An In atom (bonded to 5 O and 1 H; to 5 O without the defect; 2.06 Å from the defect) at an O vacancy holding two H (charge +2; as one H on metal and a hydroxyl; the missing O was bonded to 3 In; nearest metals In at 2.0 Å, In at 2.1 Å, In at 2.3 Å, Zn at 3.1 Å and In at 3.2 Å) in InGaZnO4 (amorphous) was studied in LAK on r²SCAN geometries (remark: such values missed their lab check, which had only other elements; a learned potential made the glass), where its indium-115 quadrupolar coupling C_Q equals -173 MHz.